Simulation summary

Formula	Symmetry	Functional	Volume [Å^3/atom]
MgGe2B2O8	P-1	r²SCAN+rVV10	9.4
Y4Co3Ga16	P4/mmm	r²SCAN	17.1
Ga15Sn8TaO32	P1	r²SCAN	15.2
SbTeSe4	P2/m	r²SCAN+D4	27.2
MgZn2O3	Cmc21	r²SCAN+rVV10	11.8
Gd2In3Sn3	Pmmm	r²SCAN+rVV10	25.0
Sc5Mo2	I4/mmm	r²SCAN	21.9
Ga4SnO7	Pmn21	r²SCAN	14.6